compound & case & theory & remark & a_iso(¹⁷O) [MHz] & ¹⁷O dipolar hyperfine coupling T (A∥ = a_iso + 2T) [MHz] & ¹⁷O nuclear quadrupole coupling e²Qq/h [MHz] & net spin within the atom's Voronoi cell [electrons] \\
\hline
baddeleyite (ZrO2) & pair made of Ga on the Zr site and N on the O site, charge +1, spin 1/2, on the O site with 3 Zr at a mean 2.09 Å, about C1 symmetry, nucleus: O with 1 N at 1.38 Å and 3 Zr at 2.18 to 2.38 Å, 1.38 Å from the atom with the most spin & PBEsol on HSE06 geometries & this charge is never the stable one & -5.87 & -27.8 & -10.0 & 0.161 \\